Simulation summary

formula; space group; case; method; remark; result
α-quartz SiO2(0001) carrying 9.7 F/nm², where 1.4 O/nm² were each replaced by 2 F; -; removal of one surface atom as SiF4(g), surface unit cell of 1.44 nm²; rev-vdW-DF2//r2SCAN+rVV10; "not checked against measurements; an upper bound"; removal energy (at the easiest site found, with any ligands taken from the surface) 1.69 eV
amorphous InGaZnO4 (cooled at 3 K/ps); -; mean spectrum of 8 random O atoms, defect-free, quenched sample 7, 1 eV broadening, energy scale calibrated to ZnO's measured peak; r2SCAN with a full core hole; "such values missed their lab check; a learned potential made the glass"; "onset of the O K-edge absorption (where the cross-section reaches 0.25 Mb) 532.14 eV; centroid of the O K-edge absorption (over 528 to 548 eV) 538.63 eV; peak energy of the O K-edge absorption (the only peak) 534.5 eV"
isolated slab with 6 metal-atom layers built from bulk P21/c Hf0.5Zr0.5O2 in the (-111) orientation; -; alternating Hf and Zr layers, bare, 1 Mg and 1 V_O per 44 Å² cell with Mg substituted for Hf, dopants in the second cation layer; PBEsol on r2SCAN+rVV10 geometries; "the same calculation in r2SCAN+rVV10 missed its lab check; includes a move of the O vacancy to the surface"; segregation energy from the film's middle (negative if favorable) -0.661 eV per Mg
amorphous oxide of In and Ga in the atomic ratio 1:2; -; O atom (bonded to 4 Ga at 1.95 to 2.12 Å), defect-free quenched configuration #5; LAK on r2SCAN geometries; "such values missed their lab check; a learned potential made the glass; the sign means little, as η is near 1"; quadrupole coupling C_Q of ¹⁷O -2.71 MHz
surface reaction Mo(CO)2_ads → Mo(CO)_ads + CO_ads on Mo(110) with a C precoverage of 11.6 × 10¹⁴ atoms/cm²; -; 1.12 nm² surface supercell; r2SCAN+rVV10//rev-vdW-DF2; "this method puts whole depositions too far uphill; the surface itself rearranges; the layer rearranges into a lower form than its reference; the layer has a lower arrangement that the search missed; the search may have missed a lower arrangement of the layer; may include a further rebuilding of the surface"; reaction energy (each species adsorbed separately) 0.41 eV
hydroxylated monoclinic HfO2(-111), with 2.3 terminal OH and 2.3 bridging OH per nm²; -; "reaction O-H* + O-Sn(NMe2)3* → (O)2Sn(NMe2)2* + HNMe2 (later ligand exchange; following O-H* + Sn(NMe2)4 → O-Sn(NMe2)3* + HNMe2; the grafted Sn is bonded to two O of the surface), 1.31 nm² cell"; transition-state theory on ωB97M-V//r2SCAN+rVV10; "r2SCAN+rVV10 missed its lab check on barriers; the products lie above the transition state"; "log10 of the rate constant of crossing the barrier in s⁻¹ (100 °C) -6.6; log10 of the rate constant of crossing the barrier in s⁻¹ (200 °C) -2.6; log10 of the rate constant of crossing the barrier in s⁻¹ (300 °C) 0.0; log10 of the rate constant of crossing the barrier in s⁻¹ (400 °C) 1.9"
the reaction SiH2I* → SiHI* + H* on Si-terminated HfSi(210) (axes b < c < a); -; -; optB88-vdW//rev-vdW-DF2; not checked against measurements; reaction energy (each species adsorbed separately) 0.13 eV
free-standing (001) slab of polar orthorhombic (Pca21) ZrO2 with 6 cation layers; -; polar axis: c, cell: 1x2 (53 Å²), adsorbates per cell: 2 each of OH⁻ (positive face) and H⁺ (negative face), dopants per cell: 1 Zn on Zr sites (middle layers), O vacancies per cell: 1; one-shot HSE06 on r2SCAN+rVV10 orbitals and geometries; "not checked against measurements; the doped film is only metastable; includes a rearrangement of a face"; solution energy (taking up wurtzite ZnO and giving off monoclinic ZrO2) 0.591 eV per Zn
hydroxylated α-phase Al2O3(0001) at 15.3 bridging OH per nm²; -; reaction O-H* + B(NMe2)3 → O-B(NMe2)2* + HNMe2 (first ligand exchange), 1.37 nm² surface cell; HSE06-D3(BJ)//r2SCAN+rVV10; not checked against measurements; "adsorption energy before reaction (negative if bound) -0.86 eV; reaction energy (from the separated reactants to the separated products) 0.25 eV; reaction energy (from the separated reactants to the separated products, at the best site found) 0.06 eV; reaction energy (from the separated reactants to the adsorbed products, before desorption) -0.25 eV; desorption energy of the gaseous product 0.50 eV"
In-Ga-Zn oxide (amorphous, 4:1:1 metal atomic ratio); -; "In atom (with a share of the trapped electrons; neighbours O at 2.05, 2.12 and 2.18 Å; nearest metal In at 2.81 Å; 3.8 Å from the defect) at interstitial H (charge -1; as a hydroxyl; nearest metals In at 2.6 Å, In at 2.6 Å, In at 2.7 Å, Ga at 3.1 Å and In at 3.1 Å)"; r2SCAN; "not checked against measurements; a learned potential made the glass; metals trap two of the electrons, and in HSE06 such forms are almost never as stable as charge +1; includes a lasting rearrangement of the glass; without the cell's charged background, about 0.2 eV higher per unit of positive charge; with the core hole its sign may differ"; "initial-state In 1s binding-energy shift (relative to its element's mean in the defect-free film) 0.50 eV; initial-state In 1s binding-energy shift (relative to the same atom without the defect) 0.30 eV"
gas-phase oxidative addition of CH4 to Ir(Me-amd)(CO)2 to give IrH(Me-amd)(CH3)(CO)2; -; Me-amd: N,N'-dimethylacetamidinate; ωB97M-V//ωB97X-D3(BJ); -; "Eckart tunneling factor at the highest transition state (100 °C) 1.9; Eckart tunneling factor at the highest transition state (200 °C) 1.5; Eckart tunneling factor at the highest transition state (300 °C) 1.3; Eckart tunneling factor at the highest transition state (400 °C) 1.2"
N3 Ta4; I4/mmm; point defect Sb_Ta, ordered-vacancy NaCl-type structure, most stable of the symmetry-inequivalent sites; RPBE on r2SCAN geometries; not checked against measurements; solution energy (against bulk Sb and bulk Ta) 4.24 eV
Si3N4 on Si(001); -; "N atom (bonded to 3 Si at 1.68 to 1.72 Å; 3.4 Å from the defect's centre; 3.8 Å into the amorphous Si3N4 from the other interface) at interstitial H (charge +1; 4.2 Å into the amorphous Si3N4 from the interface) in a stack"; HSE06; one small model of the interface; intrinsic-atomic-orbital (IAO) charge of N (ground state) -1.15 e
In-Ga-Zn oxide (amorphous, 2:1:3 metal atomic ratio); -; "O atom (bonded to 3 In and 1 Zn; 3.33 Å from the defect) at an O vacancy holding one H (charge +1; as H on metal; the missing O was bonded to 1 Ga and 2 Zn; nearest metals Ga at 1.8 Å, Zn at 1.9 Å, Zn at 2.1 Å, Zn at 2.9 Å and Ga at 3.3 Å)"; HSE06 on r2SCAN geometries; "such values missed their lab check; a learned potential made the glass"; quadrupole coupling C_Q of ¹⁷O 3.63 MHz
the reaction TiF4* → TiF3* + F* on Al-terminated γ-TiAl(110) precovered with 6.6 C2H5 per nm²; -; 1.37 nm² cell; harmonic transition-state theory on rev-vdW-DF2; "this method missed its lab check on clean surfaces' barriers; the surface itself rearranges; the layer rearranges into a higher form than its reference, and a lower one may exist; may include a further rebuilding of the surface; any barrier to entering the layer is left out; may be too fast, as any rise to the separated fragments isn't counted"; log10 of the reaction probability per collision from the gas (300 °C, if the layer doesn't block it) -5.8
Ge(100)-(2×1), with one I on each dimer atom; -; etch step F2(g) → F (on a further I) + F (on a further I), with none of the surface's bonds parted, and I-I formed (the first reaction of F2 near the Ge-Ge dimer bond of (*Ge)2(*GeI)GeI), 1.28 nm² cell; HSE06-D3(BJ)//r2SCAN+rVV10; not checked against measurements; reaction energy (from the separated reactants to the product) -1.58 eV
Cr at the Mo(110)/TaN(0001) coincidence interface with Ta-terminated WC-type TaN; -; Mo replaced by a solute atom 3.5 Å from the interface, coverage one solute per 1.05 nm², 15 and 14 surface cells matched, relative rotation 0.4°, TaN strained 1.4% and -0.7%; r2SCAN; "not checked against measurements; an idealized interface, with no sites tried inside the TaN"; segregation energy from a substitutional site in bulk Mo (negative if bound) -0.02 eV
Y/P co-substituted Pca2₁ HfO2 (Y on 3.12% of cation sites, P on 3.12% of cation sites); -; stress-free, one SQS (Hf30YPO64), homogeneous switching, polar layers become spacers and spacers become polar; r2SCAN+rVV10; -; "mean travel of the anions relative to the cations 0.477 Å; effective charge of an anion over its travel -1.92 e"
hexagonal BN; -; point defect C_N, μ_tot(q = 0) = 1 μB, μ_tot(q = -1) = 0 μB; DD-r2SCAN; -; "mass-weighted displacement ΔQ between the charge states (0/-1) 0.42 amu^½ Å; largest displacement of an atom between the charge states (0/-1) 0.05 Å"
gas-phase dissociative electron attachment e⁻ + Sc(OH)(OiPr)2 → Sc(OH)(OiPr) + OiPr⁻; -; -; PBE0-D3(BJ)//ωB97X-D3(BJ); not checked against measurements; thermochemical threshold energy at 0 K 3.15 eV
fluorinated anatase TiO2(101) at 10.3 F/nm²; -; reaction Ti(HCOO)3* + F* + HCOOH(g) → Ti(HCOO)4* + HF(g) at a top Ti atom (originally bonded to 4 O and 2 F), surface unit cell of 1.16 nm²; r2SCAN+rVV10; not checked against measurements; reaction energy of the ligand's uptake 0.42 eV
zinc-blende CdTe; F-43m; Ge on Cd's site, net spin 0 μB at charge +2 and 1 μB at charge +1; r2SCAN; such values missed their lab check; "relaxation energy (charge +2, from the geometry of charge +1) 0.31 eV; Huang Rhys factor (charge +2, from the geometry of charge +1) 23; effective phonon energy (charge +2, along the +2/+1 configuration coordinate) 13 meV; relaxation energy (charge +1, from the geometry of charge +2) 0.34 eV; Huang Rhys factor (charge +1, from the geometry of charge +2) 26; effective phonon energy (charge +1, along the +2/+1 configuration coordinate) 13 meV"
4H-SiC; P63mc; Ag on Si's site, 4H polytype, charge -2, spin 1/2, on the hexagonal site of Si, about C1 symmetry, nucleus: C with 3 Si at 1.81 to 1.84 Å and 1 Ag at 2.15 Å, with the most spin; r2SCAN on HSE06 geometries; -; net spin on the atom (in its Voronoi cell) 0.299 electrons
CH2CCHCCH on the Al/Cu-terminated η2-CuAl(001) surface, with a the longest and b the shortest cell axis; -; -; r2SCAN+rVV10//rev-vdW-DF2; the same calculation in rev-vdW-DF2 missed its lab check; "adsorption energy (negative if bound) -3.07 eV; formation energy (against CH4(g) and H2(g)) 7.27 eV"
Ti; P63/mmc; freestanding 1.11-nm-thick (10-11)-oriented thin film, 10 atomic layers, Ti termination top and bottom, bulk-truncated d12 = 0.37 Å; PBEsol on rescaled r2SCAN geometries; this method missed its lab check on elements' work functions; work function 4.19 eV
Ni(CH3NC(CH3)NCH2)(Me-amd) adsorbed on Al-terminated Ni2Al3(10-11); -; Me-amd: N,N'-dimethylacetamidinate; r2SCAN+rVV10//rev-vdW-DF2; the same calculation in rev-vdW-DF2 missed its lab check; formation energy (against Ni(s), CH4(g), NH3(g) and H2(g)) 5.91 eV
sinoite (Si2N2O); -; point defect Cr_Si, charge -2, spin 2, about C1 symmetry, nucleus: O with 1 Si at 1.58 Å and 1 Cr at 1.90 Å, 1.9 Å from the atom with the most spin; r2SCAN on HSE06 geometries; -; "quadrupole coupling eQVzz/h of ¹⁷O -2.30 MHz; net spin on the atom (in its Voronoi cell) 0.079 electrons"
In-Ga-Zn oxide (amorphous, 3:2:1 metal atomic ratio); -; "Zn atom (bonded to 5 O; 3.72 Å from the defect) at an O vacancy holding one H (charge -1; as H on metal; the missing O was bonded to 2 In, 1 Ga and 1 Zn; nearest metals Ga at 1.6 Å, In at 2.1 Å, In at 2.2 Å, Zn at 2.9 Å and Zn at 3.0 Å)"; r2SCAN; "such values missed their lab check; a learned potential made the glass; it may ionize in a larger cell; metals trap two of the electrons, and in HSE06 such forms are almost never as stable as charge +1"; "quadrupole coupling C_Q of ⁶⁷Zn 6.6 MHz; field-gradient asymmetry η 0.46"
hafnon (HfSiO4); -; F_O–Ti_Hf, charge 0, spin 1/2, about Cs symmetry, nucleus: O with 1 Si at 1.63 Å, 1 Ti at 2.11 Å and 1 Hf at 2.25 Å, 2.11 Å from the atom with the most spin, mean of 2 alike; r2SCAN on HSE06 geometries; -; net spin on the atom (in its Voronoi cell) -0.001 electrons
In-Ga-Zn oxide (amorphous, 1:2:1 metal atomic ratio); -; O atom (neighbours Ga at 1.83 Å (which has 4 O), Ga at 1.95 Å (6 O), Zn at 1.98 Å (5 O)), pristine structure from quench run 8, 1 eV line broadening, absolute energy scale set by the measured peak of ZnO; r2SCAN with half a core hole; "not checked against measurements; a learned potential made the glass"; "peak cross-section of the O K-edge absorption (1st of 3 peaks) 1.28 Mb; peak cross-section of the O K-edge absorption (2nd of 3 peaks) 0.94 Mb; peak cross-section of the O K-edge absorption (3rd of 3 peaks) 0.49 Mb"
zinc-blende SiGe; F-43m; Ir on Si's site, an ordered alloy, charge 0, spin 1/2, about C3v symmetry, nucleus: Ir with 4 Ge at 2.38 to 2.39 Å, part of the defect and with the most spin; DD-PBE0 on HSE06 geometries; "transition-metal guests' couplings missed their lab check; much of the isotropic part may be the PAW potential's error; the PAW potential made test molecules' isotropic parts too large; the orbital term is left out, and may be large; the isotropic part lacks core polarization"; isotropic ¹⁹³Ir hyperfine coupling a -6.66 MHz
La2Si2O7 in the amorphous state; -; one N2 molecule, lowest-energy interstitial site of one cell, centre 2.37 Å from the nearest pristine host atom, shortest contact with the host N···O 2.40 Å, static configuration; r2SCAN+rVV10; a learned potential made the glass; "harmonic wavenumber of the guest with the glass held still (highest mode) 2490 cm-1; harmonic wavenumber of the guest with the glass held still (2nd highest mode) 300 cm-1; harmonic wavenumber of the guest with the glass held still (3rd highest mode) 270 cm-1; harmonic wavenumber of the guest with the glass held still (4th highest mode) 250 cm-1; harmonic wavenumber of the guest with the glass held still (5th highest mode) 220 cm-1; harmonic wavenumber of the guest with the glass held still (6th highest mode) 160 cm-1"